DFT results

DFT (r2SCAN) gives an interstitial oxygen atom (O_i) in MnNi15Zn4 (P4/mmm) a binding energy of one added O atom of 0.60 eV, a volume that one added O atom takes up of 9.3 Å³ and a change of the cell's net moment with one O atom added of -0.70 μB.
DFT (r2SCAN) gives an interstitial oxygen atom (O_i) in Nb3Te (Pm-3n) a binding energy of one added O atom of 2.40 eV, a volume that one added O atom takes up of 13.9 Å³ and a change of the cell's net moment with one O atom added of 0.00 μB.
DFT (r2SCAN) predicts that an interstitial oxygen atom (O_i) in Ta6CN2 (P-31m) has a binding energy of one added O atom of 2.55 eV, a volume that one added O atom takes up of 3.2 Å³ and a change of the cell's net moment with one O atom added of 0.00 μB.
DFT-PBEsol gives an interstitial oxygen atom (O_i) in L12 titanium trialuminide (Pm-3m) a binding energy of one added O atom of 2.82 eV, a volume that one added O atom takes up of 12.0 Å³ and a change of the cell's net moment with one O atom added of 0.00 μB.
DFT (r2SCAN) gives interstitial O in Co2Al5 (P63/mmc) a binding energy of one added O atom of 2.43 eV, a volume that one added O atom takes up of 7.8 Å³ and a change of the cell's net moment with one O atom added of 0.00 μB.
DFT (r2SCAN) predicts that interstitial O in V3SiC2 (P63/mmc) has a binding energy of one added O atom of 2.21 eV, a volume that one added O atom takes up of 6.0 Å³ and a change of the cell's net moment with one O atom added of 0.00 μB.
DFT (r2SCAN) predicts that an interstitial oxygen atom (O_i) in Ti2PtAl (I4/mmm) has a binding energy of one added O atom of 5.55 eV, a volume that one added O atom takes up of 3.9 Å³ and a change of the cell's net moment with one O atom added of 0.68 μB.
r2SCAN+rVV10 predicts that an interstitial oxygen atom (O_i) in Ge13Sb13Te32 (P1) has a binding energy of one added O atom of 1.91 eV, a volume that one added O atom takes up of 29.3 Å³ and a change of the cell's net moment with one O atom added of 0.00 μB.
r2SCAN+U predicts that interstitial O in Sr11LaFe6Mo6O36 (P1) has a binding energy of one added O atom of -1.10 eV, a volume that one added O atom takes up of 10.3 Å³, a change of the cell's net moment with one O atom added of 0.00 μB and a size of the change of volume on adding one O atom of 10.34 Å³.
DFT (r2SCAN) predicts that interstitial oxygen (O_i) in strontium orthogermanate (Pna21) has a binding energy of one added O atom of -0.91 eV, a volume that one added O atom takes up of 9.8 Å³ and a change of the cell's net moment with one O atom added of 0.00 μB.